First-principles data

Sn3Ge5 [Amm2]
functional: PBEsol+SOC
D(E) averaged from about 0.2 eV below to about 0.2 eV above E_F: 0.090 states/eV per atom

ordered K0.8Li0.2I [R-3m]
functional: DFT-PBEsol
volume per atom: 39.2 Å3/atom

AgTlSSe [I2_12_12_1]
functional: DFT-r2SCAN
minimum optical phonon frequency ω_min at the Γ point (imaginary modes negative): 20.33 1/cm

NbW4 [I4/mmm]
functional: SevenNet-0 (machine-learned potential)
remark: without LO-TO splitting
highest optical phonon frequency at Γ: 177 1/cm

ordered Ga0.5Al0.5N [P4/nmm], strained +1.5% in shear between [110] and [001]
functional: DFT-r2SCAN
minimum optical phonon frequency ω_min at the Γ point (imaginary modes negative): 168.5 1/cm
lattice thermal conductivity at 300 K, averaged over x, y and z: 20.07 W m-1 K-1
lattice thermal conductivity perpendicular to the c axis at 300 K: 22.38 W m-1 K-1
c-axis κ_lat at 300 K: 15.43 W m-1 K-1
average κ_L at 300 K (isotopically pure): 20.18 W m-1 K-1

MgCN2 [P6_3/mmc], 1.5 GPa
functional: rSCAN
calculated VBM–CBM gap: 4.12 eV

ordered Mg0.5Hg0.5S [I-42d]
functional: DFT-PBEsol
remark: doubtful
static k value: 11.7

PbGe2 [I4_1/amd]
functional: optPBE-vdW
volume per atom: 30.5 Å3/atom